crystal  system  method  remark  E_vac − E_CBM [eV]
Pt₃SeS₅  two-dimensional (2D) nanosheet, +1.5% in-plane biaxial strain  rSCAN  doubtful  4.84
GeSb₂STe₃  two-dimensional (2D) nanosheet  HSE03  doubtful  4.65
SnS₂  two-dimensional (2D) nanosheet, uniaxially strained by -1.6% along a shortest lattice vector  DFT (PBEsol)  -  5.22
Sc4SSe3Te2  sheet  DFT (PBE)  -  5.00
ZrSnS₄  two-dimensional (2D) nanosheet, +2% in-plane uniaxial strain perpendicular to the shortest lattice vector  hybrid DFT (HSE06)  -  6.15
Sn₂S₃Se  two-dimensional (2D) nanosheet  DFT (PBEsol)  doubtful  5.55
SnScSbTe₄  two-dimensional (2D) nanosheet  DFT (PBE)  doubtful  3.86
Y₂S₃  two-dimensional (2D) nanosheet, keeping the Y₂Se₃ lattice  HSE06@PBE  -  3.88
Bi2Se3  sheet  HSE06@PBE  -  4.97
Mo₂SeS₃  two-dimensional (2D) nanosheet, uniaxial strain of +1.6% parallel to the shortest primitive vector, no Poisson relaxation  DFT (PBE)  -  4.03
CuBr  two-dimensional (2D) nanosheet  PBEsol+D3  -  3.15
GeBi₂Te₄  two-dimensional (2D) nanosheet  rev-vdW-DF2  doubtful  4.52
SnZnTe₂  two-dimensional (2D) nanosheet, +3% in-plane biaxial strain  DFT (PBE)  doubtful  4.77
PtPI  two-dimensional (2D) nanosheet, +1% in-plane biaxial strain  DFT (PBEsol)  doubtful  3.84
CoNiBr₄  two-dimensional (2D) nanosheet  HSE03  -  4.32
CrGaS2Cl2  sheet, on the lattice of CrGaS2Br2  DFT (r2SCAN)  doubtful  5.83